| crystal | symmetry | system | functional | remark | result |
|---|---|---|---|---|---|
| adsorbed N₂ on Sc–Si-terminated ScSi(010) (lattice constants ordered c < a < b) | - | - | RPBE//rev-vdW-DF2 | the same calculation in rev-vdW-DF2 missed its lab check | chemisorption or physisorption energy (negative if bound) -0.24 eV; energy of formation from NH₃(g) and H₂(g) 1.37 eV |
| amorphous Si3N4 with 4.3 NH2 and 4.3 NH per nm² | - | methoxo(methyl)bis(methylcyclopentadienyl)hafnium adsorbed on a full inhibitor layer of butanal (bound by butanal → C4H8O*; 0.9 per nm²), 1.16 nm² cell, gas at 10 Pa | transition-state theory on rev-vdW-DF2//r2SCAN+rVV10 | not checked against measurements; one patch of a glass that a learned potential made; the slab has a lower form; with estimated vibrations | log10 θ_eq of the intact molecule at 250 °C, neglecting reactions -6.3 |
| amorphous Ga-Zn oxide (Ga:Zn = 1:5) | - | O atom (bonded to 1 Ga and 2 Zn; to 1 Ga and 3 Zn without the defect; 3.04 Å from the defect) at interstitial H (charge -1; as H on metal; nearest metals Zn at 1.7 Å, Zn at 2.0 Å, Zn at 2.2 Å, Zn at 3.0 Å and Ga at 3.2 Å) | LAK on r2SCAN geometries | such values missed their lab check; a learned potential made the glass; usually not the lowest form at this charge | ¹⁷O quadrupole coupling C_Q (eQV_zz/h) 2.80 MHz |
| Be-doped wurtzite ZnO with Be on 41.7% of cation sites | - | fully relaxed, single Zn₂₈Be₂₀O₄₈ SQS | DFT-LDA | not checked against measurements | ε_⊥(0) relative to c at fixed strain 8.72; clamped static relative permittivity along the c axis 9.22 |
| Al-substituted Ga₀.₇₅Sc₀.₂₅N in the rocksalt structure (Al cation-site fraction 50%) | - | fully relaxed, single Al₂₄Sc₁₂Ga₁₂N₄₈ SQS | r2SCAN+rVV10 | - | cell volume normalised by the number of cation sites 18.67 Å3 |
| gas-phase reaction Mo(iPrCp)2H2 + NH3 → Mo(iPrCp)H2(NH2) + iPrCpH | - | - | ωB97M-V//PBE0-D3(BJ) | not checked against measurements | heat of reaction at 298 K (ΔH, negative if exothermic) 221.6 kJ mol⁻¹; reaction Gibbs free energy at 298 K and 1 bar 199 kJ mol⁻¹; reaction Gibbs free energy at 500 K and 1 bar 182 kJ mol⁻¹; reaction Gibbs free energy at 700 K and 1 bar 165 kJ mol⁻¹ |
| reaction of adsorbed MoBr with adsorbed H to give adsorbed Mo and adsorbed HBr on the Si-terminated (112) surface of tetragonal MoSi₂ | - | - | RPBE//rev-vdW-DF2 | - | energy barrier measured from the isolated adsorbed reactants 2.68 eV |
| wurtzite GaN | - | Alᵢ, [defect] = 1×10²⁰ cm⁻³, q = +3, ignoring scattering from mobile carriers | PBEsol (partly with r2SCAN force constants) + T-matrix and Boltzmann transport | the same calculation in r2SCAN missed its lab check on dopants that give free carriers; the defect's scattering is probably a little low | avg. phonon-defect relaxation rate 1/τ_def (f = 1 THz) 0.33 ns⁻¹; avg. phonon-defect relaxation rate 1/τ_def (f = 1.5 THz) 2.1 ns⁻¹; avg. phonon-defect relaxation rate 1/τ_def (f = 2 THz) 10 ns⁻¹; avg. phonon-defect relaxation rate 1/τ_def (f = 3 THz) 160 ns⁻¹; avg. phonon-defect relaxation rate 1/τ_def (f = 4 THz) 130 ns⁻¹; avg. phonon-defect relaxation rate 1/τ_def (f = 6 THz) 140 ns⁻¹ |
| the second transition state in the aqueous oxidation of the Si-Si bond of Si(SiH3)(CH3)(OH)-SiH3 (a cluster model of silicon with carbon) by H2O2 | - | 3 further explicit waters, etchant at 1 mol/L, multistep oxidation; at this point: Si-O forms, Si-Si breaks, O-O breaks and 2 H transfers | ωB97M-V/SMD//B3LYP-D4 | - | Si-Si Wiberg bond order (bond to the leaving group) 0.73; IAO charge on the central Si atom 1.13 e; IAO partial charge of the leaving silicon atom 0.29 e |
| abstraction GeCl₂(g) + CH₃(g) → GeCl(g) + CH₃Cl(g) | - | - | ωB97M-V//ωB97X-D3(BJ) | - | heat of reaction ΔH at 298 K 50.7 kJ mol⁻¹; ΔG_r at 1 bar and 100 °C 54.9 kJ mol⁻¹; ΔG_r at 1 bar and 200 °C 56.4 kJ mol⁻¹; ΔG_r at 1 bar and 300 °C 58.2 kJ mol⁻¹; ΔG_r at 1 bar and 400 °C 60.2 kJ mol⁻¹ |
| corundum (Al₂O₃) | - | nearest-neighbor Ge_Al–V_Al pair, charge 0, spin 1, about C1 symmetry, nucleus: O with 3 Al at 1.77 to 1.85 Å, 3.11 Å from the atom with the most spin | HSE | the ground state is unsure | a_iso(¹⁷O) -5.76 MHz; ¹⁷O anisotropic HFCC A_aniso (A∥ = A_iso + 2A_aniso) -4.60 MHz; electric quadrupole interaction constant eQV_zz/h of O-17 -1.79 MHz; asymmetry of the EFG tensor 0.89; local spin population from Voronoi analysis 0.054 electrons; s contribution to the site's PAW-sphere spin magnetisation 0.002 electrons |
| clean a-InGaZnO₄ slab | - | F atom (bonded to Zn and In of the surface) of reacted HF (split into F (on In and Zn) and H (on O)), coverage 0.86 × 10¹⁴ cm⁻² | r2SCAN ΔSCF on r2SCAN+rVV10 geometries | not checked against measurements; one small patch, and a learned potential made the glass; other products may be lower | chemical shift ΔE_b of the fluorine 1s binding energy relative to fluorine bonded to hydrogen in HF vapour -3.55 eV; initial-state contribution to the fluorine 1s chemical shift from fluorine bonded to hydrogen in HF vapour 0.44 eV; screening term in ΔE_B(F 1s) relative to H-bound F in HF(g) -3.99 eV |
| Si2N2O | Cmc21 | interstitial H, charge 0, spin 1/2, about Cs symmetry, nucleus: N with 3 Si at 1.72 to 1.73 Å, 2.92 Å from the atom with the most spin, mean of 2 alike | DD-PBE0 on HSE06 geometries | this charge is never the stable one | isotropic ¹⁴N hfcc 0.38 MHz; ¹⁴N anisotropic hyperfine constant b (A∥ = a + 2b) 0.49 MHz; ¹⁴N nuclear quadrupole coupling constant -2.26 MHz; local spin population from Voronoi analysis 0.006 electrons |
| WN/o-ZrO₂/WN stack in short circuit ((001)-oriented Pca2_1 film, W-terminated (0001) electrodes) | - | single-domain film of 8 cation layers, sharp interfaces, WN (NiAs structure) strained to the film lattice, P relative to cubic fluorite | r2SCAN+rVV10 | not checked against measurements | minimum in-plane principal strain applied to the electrode to match the film (positive for tension) -6.8 %; maximum principal strain of the electrode matched to the film (tensile positive) 3.3 % |
| SiClI adsorbed on CsCl-type RuSi(110) with Ru/Si termination | - | - | r2SCAN+rVV10//rev-vdW-DF2 | the same calculation in rev-vdW-DF2 missed its lab check | reaction energy of formation from gaseous HCl, SiH₄, HI and H₂ -2.82 eV |
| polar orthorhombic (Pca21) HfO2 with La on 6.25% of the cation sites and W on 3.12% of the cation sites | - | stress-free, one quasi-random Hf29La2WO64 cell | r2SCAN+rVV10 | - | mean Bader charge on La atoms 2.15 e; mean Bader charge on Hf atoms 2.73 e; mean Bader charge on W atoms 3.13 e; mean Bader charge on O atoms -1.35 e |